At the PBE level, the (100) surface of YFe2Si2 in I4/mmm (7.8 Å film) (remark: doubtful) shows a density of states N(E) averaged over approximately E_F ± 0.2 eV of 1.211 states/eV per atom. At the LDA level, the (11-20) surface of TaNbC2 in P-6m2 (5.5 Å film) shows a density of states N(E) averaged over approximately E_F ± 0.2 eV of 0.276 states/eV per atom.